Simulation summary

At the r²SCAN+D4 level, a (112̄0) slab of Ca₂LuSbO₆ in R3̄ (t_film = 8.6 Å) shows a conduction band minimum below the vacuum level of 3.14 eV. According to r2SCAN, a neutral Ce vacancy in CeNi2Al3 in P6/mmm (36-atom cell) has a mean outward relaxation of the nearest neighbours around the defect of -0.001 angstrom and a maximum change in position of a host atom of 0.092 angstrom. According to PET-MAD-S 1.6 (machine-learned potential), V₃Rh₂Pt intermetallic in P4/mmm has a second-order elastic constant C44 of 103.5 GPa, a Hill-averaged Poisson ratio of 0.311, a longitudinal wave velocity of the polycrystalline aggregate of 5.571 km/s, a S-wave velocity of the polycrystalline material of 2.917 km/s and a ΘD (elastic) of 406.5 K. According to AM05, the point defect Mn_{Co} (site 1 of 2) in Ti₆Co₇Al₁₆ intermetallic in Fm3̄m (1-in-7 replacement) has an average DOS within approximately ±0.4 eV of the Fermi level of 0.835 states/eV per atom, a spin polarization near EF of -4.57 %, a total spin moment per cell of 1.434 Bohr magnetons and a highest spin moment of any atom of 0.853 Bohr magnetons. According to PBEsol, a (112̄0) slab of Sc₄Pt₂CuZn intermetallic in R3̄m (t_film = 6.9 Å) has an E_vac − EF of 3.68 eV. At the LDA level, yttrium niobium iron silicide (Y₂NbFeSi₂) in P4̄m2 shows an average DOS within approximately ±0.4 eV of the Fermi level of 0.974 states/eV per atom, a spin polarization near EF of -5.29 % and a highest spin moment of any atom of 1.922 Bohr magnetons. At the r²SCAN+rVV10 level, the neutral point defect Hᵢ in magnesium zinc oxide (MgZnO₂) in Pmc2₁ (32-atom cell, chemical potentials of the pure elements) shows a defect formation energy of 1.99 eV. At the r2SCAN level, the point defect In_{Sc} in scandium tin telluride (ScSnTe) in P4/nmm (1-in-8 replacement) shows an a-axis lattice constant of 4.133 angstrom, a c lattice constant of 9.060 angstrom, a mean dopant-site bond length (CN = 9) of 3.245 angstrom and a change in cell volume per atom of 2.038 %. According to PET-OMAD-S (machine-learned potential), titanium tantalum carbide (Ti₂Ta₂C₃) in C2/m has a K0 of 215 GPa. According to PBEsol, Sn substituting for Cu in Au2CuAlTe4 in I-42m (1 in 4) has a ΔE_sub of -0.03 eV. At the rMS-RPBEl level, a (100) slab of scandium tantalum oxide (ScTaO₄) in Pmn2₁ (t_film = 5.9 Å) shows a computed electronic band gap of 4.46 eV. At the r2SCAN level, a (100) slab of RhPd₃ intermetallic in I4/mmm (t_film = 3.9 Å) (remark: doubtful) shows an E_vac − EF of 5.00 eV. According to rMS-RPBEl, Zr3VTe8 in R-3m has an average DOS within approximately ±0.4 eV of the Fermi level of 0.411 states/eV per atom, a spin polarization near EF of 39.08 % and a highest spin moment of any atom of 1.829 Bohr magnetons. At the r2SCAN level, scandium gold germanide (Sc₄Au₃Ge) in R3̄m shows an a-axis lattice constant of 4.753 angstrom and a c lattice constant of 23.71 angstrom. According to r2SCAN, the point defect Si_{Al} in Co₂FeAl intermetallic in Fm3̄m (1-in-8 replacement) has an a-axis lattice constant of 5.650 angstrom, a mean dopant-site bond length (CN = 8) of 2.404 angstrom and a change in cell volume per atom of -0.460 %. According to GAM, Ca5Pd4Ag in P4/mmm (remark: doubtful: it includes the strain energy of another functional's geometry) has an E_f of -0.43 eV atom⁻¹. At the DSH level, the neutral point defect V_{O} (next to 4 La) in lanthanum yttrium lutetium oxide (La₃Y₂LuO₉) in P3m1 (45-site supercell) shows a computed largest Eg near the Fermi energy of 4.173 eV and a computed HOMO-LUMO gap of 1.766 eV. According to r2SCAN, a (0001) slab of Ni₃Cu₂Al intermetallic in P3̄m1 (t_film = 18.5 Å) has an average DOS within approximately ±0.2 eV of the Fermi level of 0.829 states/eV per atom. At the PBEsol level, a 2D sheet of CrOCl shows a conduction band minimum below the vacuum level of 4.90 eV. At the PBEsol level, Co4Pt5Ni4 in I4/m shows an average DOS within approximately ±0.4 eV of the Fermi level of 1.213 states/eV per atom, a spin polarization near EF of -54.11 % and a highest spin moment of any atom of 1.823 Bohr magnetons. At the r2SCAN level, the neutral point defect S_{Ti} in titanium copper sulfide (TiCu₃S₄) in I4̄2m (32-site supercell) shows an average DOS within approximately ±0.4 eV of the Fermi level of 0.624 states/eV per atom. At the PBEsol level, the point defect Au_{Ni} (site 2 of 3) in CoNi₃Cu₂Al₆ intermetallic in P4mm (16.7% Au-doped) shows an average DOS within approximately ±0.4 eV of the Fermi level of 0.339 states/eV per atom, a spin polarization near EF of 3.44 %, a total spin moment per cell of 0.583 Bohr magnetons and a highest spin moment of any atom of 0.319 Bohr magnetons. At the r²SCAN+rVV10 level, barium strontium aluminum oxide (Ba₂SrAlO) in P4/mmm shows an average DOS within approximately ±0.4 eV of the Fermi level of 0.639 states/eV per atom. According to HISS, platinum nickel selenide (Pt₃NiSe₈) in R3̄m has an average DOS within approximately ±0.4 eV of the Fermi level of 0.071 states/eV per atom.